DFT results

## Ca6Al3GaAs8 [P1]
DFT (LDA) results
mixing enthalpy with respect to C2/c Ca3Al2As4 and C2/c Ca3Ga2As4: -0.026 meV per atom